Simulation summary

DFT (r2SCAN) run on orthorhombic Zr₂Ir₂Al (space group Immm, No. 71) finished: formation energy = -0.95 eV per atom
r²SCAN+rVV10 run on monoclinic Cs₃NaTh₂S₆ (space group C2/m, No. 12) finished: formation energy = -1.96 eV per atom
DFT (r2SCAN) run on tetragonal CaSi₂ (calcium disilicide) (space group I4₁/amd, No. 141) finished: formation energy = -0.41 eV per atom [experiment: CaSi2 (C12, R-3m): formation enthalpy = -151 kJ/mol (298 K)]
DFT (r2SCAN) run on monoclinic Nb₄V₂C₃As₃ (space group C2/c, No. 15) finished: formation energy = -0.69 eV per atom
DFT (r2SCAN) run on monoclinic LaCu₆ (space group P2₁/c, No. 14) finished: formation energy = -0.11 eV per atom
DFT (r2SCAN) run on hexagonal Zr₃PdAu₂Al₃ (space group P-62m, No. 189) finished: formation energy = -0.78 eV per atom
DFT (r2SCAN) run on La2Pd3ZnSb4 (space group P-4m2) finished: formation energy = -0.85 eV per atom
DFT (r2SCAN) run on tetragonal Ba₂Ag₂TeSF₂ (space group P4mm, No. 99) finished: formation energy = -2.22 eV per atom
r²SCAN+rVV10 run on hexagonal LaPd₃Bi₃ (space group P6₃/m, No. 176) finished: formation energy = -0.56 eV per atom
DFT (r2SCAN) run on orthorhombic Hf₂AlSi₂ (space group Immm, No. 71) finished: formation energy = -0.67 eV per atom
DFT (r2SCAN) run on monoclinic HfZr₃Si₄ (space group Pm, No. 6) finished: formation energy = -0.95 eV per atom
r²SCAN+rVV10 run on monoclinic (NH₃OH)Cl (space group P2₁/c, No. 14) finished: formation energy = -0.59 eV per atom [experiment: formation enthalpy = -74 kcal/mol (solid, 298 K)]
DFT (r2SCAN) run on tetragonal Pt₂NiSn (space group I4/mmm, No. 139) finished: formation energy = -0.31 eV per atom
r²SCAN+rVV10 run on monoclinic Tl₃OsCl₇ (space group Cm, No. 8) finished: formation energy = -0.96 eV per atom
r²SCAN+rVV10 run on monoclinic C₁₂H₈Cl₂N₂O₂Os (space group Pc, No. 7) finished: formation energy = -0.25 eV per atom
r²SCAN+U run on triclinic Gd₂Cu(SO₄)₂(TeO₃)₂ (space group P-1, No. 2) finished: formation energy = -2.06 eV per atom
DFT (r2SCAN) run on orthorhombic SrGeN₂ (space group Pbca, No. 61) finished: formation energy = -0.70 eV per atom
DFT (r2SCAN) run on hexagonal LaPt₂B (space group P6₂22, No. 180) finished: formation energy = -1.00 eV per atom
DFT (r2SCAN) run on tetragonal Zn₂PtO₄ (space group P4₃22, No. 95) finished: formation energy = -1.23 eV per atom
DFT (r2SCAN) run on monoclinic CsB₃O₃F₂(OH)₂ (space group P2₁/c, No. 14) finished: formation energy = -2.40 eV per atom
DFT (r2SCAN) run on monoclinic HfAs₈O₁₈ (space group C2/c, No. 15) finished: formation energy = -1.55 eV per atom
r²SCAN+rVV10 run on monoclinic CsRbMoS₄ (space group P2₁/m, No. 11) finished: formation energy = -1.16 eV per atom
DFT (r2SCAN) run on tetragonal Nb₂RuPd (space group P4/mmm, No. 123) finished: formation energy = -0.26 eV per atom
DFT (r2SCAN) run on orthorhombic ScSi₃ (space group Cmcm, No. 63) finished: formation energy = -0.32 eV per atom
r²SCAN+rVV10 run on hexagonal Ca₂SnBi₂ (space group P6₃/mmc, No. 194) finished: formation energy = -0.65 eV per atom
DFT (r2SCAN) run on orthorhombic MnPd₆Pt₅ (space group Cmmm, No. 65) finished: formation energy = -0.17 eV per atom
r²SCAN+rVV10 run on trigonal TlDyCdCl₆ (space group P-31c, No. 163) finished: formation energy = -1.94 eV per atom
DFT (r2SCAN) run on rhombohedral Ba₅Sr₂₄ (space group R3m, No. 160) finished: formation energy = 0.02 eV per atom
DFT (r2SCAN) run on hexagonal Hf₅In (space group P-62m, No. 189) finished: formation energy = -0.09 eV per atom
r²SCAN+U+rVV10 run on monoclinic Fe₂PtCl₈ (space group C2/m, No. 12) finished: formation energy = -0.82 eV per atom
DFT (r2SCAN) run on orthorhombic AgAuSe (space group Cmcm, No. 63) finished: formation energy = -0.11 eV per atom
DFT (r2SCAN) run on orthorhombic GdIn (space group Pmmm, No. 47) finished: formation energy = -0.61 eV per atom